{"compound": "intermetallic TiMo6", "space_group": "Fmmm", "system": "(100) slab, thickness t = 4.7 Å", "method": "r2SCAN", "density of states N(E) averaged over approximately EF ± 0.2 eV [states/eV per atom]": 0.914}
{"compound": "intermetallic MgZr3Ti2", "space_group": "P4/mmm", "system": "(110) slab, thickness t = 4.3 Å", "method": "HSE06", "density of states N(E) averaged over approximately EF ± 0.2 eV [states/eV per atom]": 0.825}
{"compound": "intermetallic Ta2WAl", "space_group": "P4/mmm", "method": "vdW-DF3-opt2", "density of states N(E) averaged over approximately EF ± 0.2 eV [states/eV per atom]": 0.566, "average electron speed at the Fermi level [10⁵ m/s]": 3.704}
{"compound": "intermetallic FeCo3", "space_group": "R-3m", "system": "(11-20) slab, thickness t = 3.7 Å", "method": "PBEsol+SOC", "density of states N(E) averaged over approximately EF ± 0.2 eV [states/eV per atom]": 1.240, "maximum local spin moment [μ_B]": 2.883, "magnitude of the largest atomic orbital magnetic moment [μ_B]": 0.109}
{"compound": "YPd2Si2 (yttrium palladium silicide)", "system": "(100)-oriented film, approximately 8 Å thick, with Ni on the outermost Pd sites", "method": "HSE06", "remark": "doubtful", "density of states N(E) averaged over approximately EF ± 0.2 eV [states/eV per atom]": 0.435}
{"compound": "Sn5Te6 (tin telluride)", "space_group": "C2/m", "system": "(110) slab, thickness t = 18.6 Å", "method": "r²SCAN+D3(BJ)-ATM", "density of states N(E) averaged over approximately EF ± 0.2 eV [states/eV per atom]": 0.485}
{"compound": "intermetallic Sc3Zn2Ga", "space_group": "P-3m1", "system": "(11-20) slab, thickness t = 4.7 Å", "method": "r2SCAN", "density of states N(E) averaged over approximately EF ± 0.2 eV [states/eV per atom]": 1.205}
{"compound": "intermetallic ScIrGa2", "system": "(110)-oriented film, thickness t ≈ 8 Å (ordered-cell indices), Y substitution at the outermost Sc sites", "method": "PBEsol", "density of states N(E) averaged over approximately EF ± 0.2 eV [states/eV per atom]": 0.567}
{"compound": "VGa2Al8", "space_group": "P-1", "system": "(001) surface, 20.8 Å film", "method": "r2SCAN", "density of states N(E) averaged over approximately EF ± 0.2 eV [states/eV per atom]": 0.492}
{"compound": "Mn4FeNi5", "space_group": "C2/m", "system": "(100) surface, 11.5 Å film", "method": "HSEsol", "density of states N(E) averaged over approximately EF ± 0.2 eV [states/eV per atom]": 0.152, "spin polarisation in the vicinity of the Fermi level [%]": 76.60, "maximum local spin moment [μ_B]": 4.210}
{"compound": "intermetallic Hf4PdCu", "space_group": "P4/mmm", "system": "(110) slab, thickness t = 6.7 Å", "method": "HSE06", "density of states N(E) averaged over approximately EF ± 0.2 eV [states/eV per atom]": 0.609}
{"compound": "intermetallic Mg5Hf3", "space_group": "P4/mmm", "system": "(110) slab, thickness t = 4.4 Å", "method": "WC", "density of states N(E) averaged over approximately EF ± 0.2 eV [states/eV per atom]": 0.759}
{"compound": "intermetallic Ni2CuIn", "space_group": "I4/mmm", "system": "(100) slab, thickness t = 3.8 Å", "method": "PBEsol", "density of states N(E) averaged over approximately EF ± 0.2 eV [states/eV per atom]": 0.856}
{"compound": "Hf3CoGa3", "space_group": "C2/m", "system": "(100) surface, 9.3 Å film", "method": "BEEF-vdW", "density of states N(E) averaged over approximately EF ± 0.2 eV [states/eV per atom]": 0.678}
{"compound": "intermetallic MoFe2Pt3", "space_group": "P4/mmm", "method": "r²SCAN-L", "density of states N(E) averaged over approximately EF ± 0.2 eV [states/eV per atom]": 0.617, "spin polarisation in the vicinity of the Fermi level [%]": -21.18, "maximum local spin moment [μ_B]": 3.041}
{"compound": "intermetallic YPtPdIn", "space_group": "F-43m", "system": "(110) slab, thickness t = 4.7 Å", "method": "TM", "density of states N(E) averaged over approximately EF ± 0.2 eV [states/eV per atom]": 0.531}
{"compound": "intermetallic La4CoBi2", "space_group": "I4/mmm", "system": "(100) slab, thickness t = 12.4 Å", "method": "PBEsol", "density of states N(E) averaged over approximately EF ± 0.2 eV [states/eV per atom]": 0.866}
{"compound": "intermetallic RuPt3", "space_group": "P4/mmm", "system": "(110) slab, thickness t = 9.7 Å", "method": "HSE06", "remark": "doubtful", "density of states N(E) averaged over approximately EF ± 0.2 eV [states/eV per atom]": 0.774}
{"compound": "Co2N (cobalt nitride)", "space_group": "Pnnm", "system": "(100) slab, thickness t = 8.4 Å", "method": "HISS", "density of states N(E) averaged over approximately EF ± 0.2 eV [states/eV per atom]": 0.233}
{"compound": "MnIr2Al4", "system": "(0001) film, about 13 Å thick (on the ordered crystal's own axes), with In for the outermost Al", "method": "HSE03", "density of states N(E) averaged over approximately EF ± 0.2 eV [states/eV per atom]": 0.340, "spin polarisation in the vicinity of the Fermi level [%]": -43.98, "maximum local spin moment [μ_B]": 3.932}
{"compound": "rock-salt PuTe", "system": "(110) slab, thickness t = 6.5 Å", "method": "r2SCAN", "density of states N(E) averaged over approximately EF ± 0.2 eV [states/eV per atom]": 1.100, "spin polarisation in the vicinity of the Fermi level [%]": 90.97, "maximum local spin moment [μ_B]": 5.719}
{"compound": "intermetallic VCr2Mn", "space_group": "I4/mmm", "system": "(100) slab, thickness t = 8.0 Å", "method": "HSE06", "density of states N(E) averaged over approximately EF ± 0.2 eV [states/eV per atom]": 0.489}
{"compound": "Hf5NbIn2", "space_group": "I4/mmm", "system": "(100) surface, 10.8 Å film", "method": "r2SCAN", "density of states N(E) averaged over approximately EF ± 0.2 eV [states/eV per atom]": 0.937}
{"compound": "intermetallic Fe4Rh5Cu", "space_group": "P4/mmm", "system": "(101) slab, thickness t = 5.8 Å", "method": "PBEsol", "density of states N(E) averaged over approximately EF ± 0.2 eV [states/eV per atom]": 1.199, "spin polarisation in the vicinity of the Fermi level [%]": -11.54, "maximum local spin moment [μ_B]": 3.249}
{"compound": "VNi2Al", "space_group": "Fm-3m", "system": "(110) surface, 4.1 Å film", "method": "LDA", "density of states N(E) averaged over approximately EF ± 0.2 eV [states/eV per atom]": 0.889}
{"compound": "Pd4SiP", "space_group": "I41/amd", "system": "(110) slab, thickness t = 4.0 Å", "method": "optB88-vdW", "density of states N(E) averaged over approximately EF ± 0.2 eV [states/eV per atom]": 0.526}
{"compound": "intermetallic Mg2NbPd3", "space_group": "P4/mmm", "system": "(101) slab, thickness t = 8.5 Å", "method": "PBEsol", "density of states N(E) averaged over approximately EF ± 0.2 eV [states/eV per atom]": 0.614}
{"compound": "WCoGe", "space_group": "P-62m", "method": "r²SCAN+rVV10", "density of states N(E) averaged over approximately EF ± 0.2 eV [states/eV per atom]": 0.517, "spin polarisation in the vicinity of the Fermi level [%]": -16.11, "maximum local spin moment [μ_B]": 1.159}
{"compound": "intermetallic PdNi2Sn4", "space_group": "C2/m", "system": "(001) slab, thickness t = 10.1 Å", "method": "r²SCAN+SOC", "density of states N(E) averaged over approximately EF ± 0.2 eV [states/eV per atom]": 0.551}
{"compound": "TiCo", "system": "(001) film, about 8 Å thick, with Al for the outermost Co", "method": "r2SCAN", "density of states N(E) averaged over approximately EF ± 0.2 eV [states/eV per atom]": 0.709}
{"compound": "intermetallic Y2Ni2Sn", "space_group": "P4/mbm", "method": "PBEsol", "density of states N(E) averaged over approximately EF ± 0.2 eV [states/eV per atom]": 0.635}
{"compound": "TiRu3Al2", "space_group": "Cmmm", "system": "(010) surface, 19.0 Å film", "method": "HSE06", "density of states N(E) averaged over approximately EF ± 0.2 eV [states/eV per atom]": 0.416}